Calculations on C23H15BrO in P21 with r²SCAN+rVV10 yield a mean Bader basin volume (C) of 10.5 Å³, a mean Bader basin volume (H) of 6.5 Å³, a mean Bader basin volume (O) of 13.3 Å³ and a mean Bader basin volume (Br) of 35.4 Å³.
With r²SCAN, we obtain for TiVGa2 in P4/mmm a mean Bader charge (Ti) of 0.91 e, a mean Bader charge (V) of 0.67 e and a mean Bader charge (Ga) of -0.79 e.
With r²SCAN, we obtain for orthorhombic PrSi in Pnma, orthorhombic a resistivity times mean free path along worst axis of 32.6 ×10⁻¹⁶ Ω m².
With r²SCAN+U, we obtain for monoclinic CeV2F8 in C2/m, monoclinic a site moments (Ce) of 0.94 μB.
Calculations on monoclinic Sr2BN2I in P2_1/m, monoclinic with r²SCAN yield a nearest neighbours (B–N) of 1.34 Å, a nearest neighbours (Sr–N) of 2.50 Å and a nearest neighbours (Sr–I) of 3.48 Å.
With r²SCAN, we obtain for cubic TiPdCuSn in F-43m, cubic an electrons per atom (filled shells, Ti 3d) of 2.9, a band centre from the Fermi level (filled shells, Ti 3d) of -2.30 eV, an electrons per atom (filled shells, Pd 4d) of 9.3, a band centre from the Fermi level (filled shells, Pd 4d) of -4.25 eV, an electrons per atom (filled shells, Cu 3d) of 9.7 and a band centre from the Fermi level (filled shells, Cu 3d) of -3.84 eV.
Calculations on tetragonal La2Ag3In4Ga in P-4m2, tetragonal with r²SCAN yield a quadrupole coupling size (Ga) of 18.3 MHz and a highest NQR line (Ga) of 9.17 MHz.
Calculations on rhombohedral CaPb2I6 in R-3m, rhombohedral with r²SCAN+rVV10 yield a shear modulus of 7.2 GPa, a Young's modulus of 18.4 GPa, a Poisson ratio of 0.28, a density of 5.37 g/cm³, a hydrostatic bulk modulus of 13.9 GPa and a universal anisotropy index of 0.76.
Calculations on Ba6As3S in P21/c with r²SCAN+rVV10 yield a mean Bader charge (Ba) of 1.21 e, a mean Bader charge (As) of -1.92 e and a mean Bader charge (S) of -1.52 e.
With r²SCAN+rVV10, we obtain for the 99Ru Mössbauer spectrum of NaTlRuCl6 in C2 an isomer shift against Ru metal (Ru) of -0.40 mm/s, a quadrupole coupling (Ru) of 1.51 mm/s, a field gradient Vzz (Ru) of 19.5 ×10²¹ V/m² and a field gradient's asymmetry (Ru) of 0.36.
Calculations on cubic La4Pd12Al in Im-3m, cubic with r²SCAN yield an absorption of a small sphere in water (400 to 700 nm) of 12 μm²/μm³ and an absorption of a small sphere in water (700 to 1350 nm) of 5.9 μm²/μm³.
Calculations on orthorhombic SrRu2Ga5 in Immm, orthorhombic with r²SCAN yield a resistivity times mean free path along worst axis of 24.4 ×10⁻¹⁶ Ω m².
With r²SCAN, we obtain for inverse perovskite Dy3InN (remark: metallic, and in good metals electrons carry most of the heat) a bulk over shear modulus of 1.34, a longitudinal sound speed of 4.53 km/s, a transverse sound speed of 2.77 km/s, a mean sound speed of 3.06 km/s, a Debye temperature of 325 K and a minimum lattice thermal conductivity of 0.71 W/(m K).
Calculations on NiPd2B in Pmma with r²SCAN yield a unscreened plasma energy of free electrons of 4.23 eV, a least unscreened plasma energy over polarisations of 3.55 eV, a lowest plasmon of 20.44 eV, a plasmonic quality −ε1/ε2 at 633 nm of 0.33, a sunlight absorbed by an opaque piece of 35 % and a daylight through a 10 nm film of 23 %.
With r²SCAN+U, we obtain for Rb2AgCuF6 in Fm-3m a volume of 15.2 Å³ per atom.
With r²SCAN, we obtain for Mg2Ni6C in P4/mmm a resistivity times mean free path along worst axis of 72.7 ×10⁻¹⁶ Ω m².
Calculations on monoclinic Au3In2Sn in P2_1/m, monoclinic with r²SCAN yield an electrons per atom (filled shells, Au 5d) of 9.6, a band centre from the Fermi level (filled shells, Au 5d) of -4.89 eV, an electrons per atom (filled shells, In 5s) of 1.4, a band centre from the Fermi level (filled shells, In 5s) of -5.30 eV, an electrons per atom (filled shells, In 5p) of 2.0 and a band centre from the Fermi level (filled shells, In 5p) of -3.57 eV.
Calculations on tetragonal YRu2Ge2 in I4/mmm, tetragonal with r²SCAN yield a field gradient Vzz (Ge) of 6.98 ×10²¹ V/m², a field gradient's asymmetry (Ge) of 0.00, a quadrupole coupling size (Ge) of 33.1 MHz and a highest NQR line (Ge) of 5.51 MHz.
With r²SCAN, we obtain for orthorhombic HfFe6Al6 in Immm, orthorhombic an elastic constant (C44) of 60.0 GPa, an elastic constant (C55) of 114 GPa and an elastic constant (C66) of 68.5 GPa.
With r²SCAN, we obtain for orthorhombic Y2Si(PO4)2(P2O7) in P2_12_12, orthorhombic an electrons per atom (filled shells, O 2p) of 5.0 and a band centre from the valence band top (filled shells, O 2p) of -2.73 eV.
With r²SCAN, we obtain for hexagonal Ti4InGaN2 in P-6m2, hexagonal a volume of 13.6 Å³ per atom.
With r²SCAN+rVV10 shifted to the HSE06 gap, we obtain for Np2H2IBr3 in P3m1 a refractive index at 589 nm (across c) of 2.21 and a refractive index at 589 nm (along c) of 2.13.
With r²SCAN, we obtain for tetragonal BaCa2LaNi in P4/mmm, tetragonal a width of hyperbolic range of 0.00 eV and a mean interband ε2 from 800 to 2500 nm of 27.
With r²SCAN, we obtain for orthorhombic Ra2PuN3 in Cmcm, orthorhombic a nearest neighbours (Pu–N) of 1.95 Å and a nearest neighbours (Ra–N) of 2.94 Å.
With r²SCAN, we obtain for cubic La4Pd12In in Im-3m, cubic a calculated band gap of 0.00 eV.
With r²SCAN, we obtain for PdAuO2 in P63/mmc a mean Bader charge (Pd) of 1.25 e, a mean Bader charge (Au) of 0.48 e and a mean Bader charge (O) of -0.86 e.
Calculations on orthorhombic Na2Ga2GeSe6 in Fdd2, orthorhombic with r²SCAN+rVV10 yield a nearest neighbours (Ge–Se) of 2.35 Å, a nearest neighbours (Ga–Se) of 2.38 Å and a nearest neighbours (Na–Se) of 2.91 Å.
With r²SCAN, we obtain for tetragonal V2NiPd in P4/mmm, tetragonal a bulk modulus of 185 GPa.
With r²SCAN, we obtain for cubic Ba2SrSbO6 in Fm-3m, cubic a plasma frequency of 1.44 eV, a rms Fermi velocity of 1.50 ×10⁵ m/s, a resistivity times mean free path of 38.0 ×10⁻¹⁶ Ω m² and a spin polarisation of current of -100 %.
Calculations on monoclinic La8MgZn2 in C2/m, monoclinic with r²SCAN yield a nearest neighbours (La–Zn) of 3.17 Å and a nearest neighbours (La–Mg) of 3.30 Å.
With r²SCAN, we obtain for tetragonal Ca2NiAl4Si2 in I4/mmm, tetragonal a resistivity times mean free path along worst axis of 57.5 ×10⁻¹⁶ Ω m².
With r²SCAN+U shifted to the HSE06 gap, we obtain for AgCrO2 in P2/c an onset of direct absorption at 1 per μm of 3.47 eV, a calculated onset above band gap of 0.36 eV, an onset of direct absorption at 10 per μm of 3.83 eV, a direct absorption at 589 nm of 0.00 per μm and an efficiency of an ideal solar cell 0.5 μm thick by direct absorption of 1.3 %.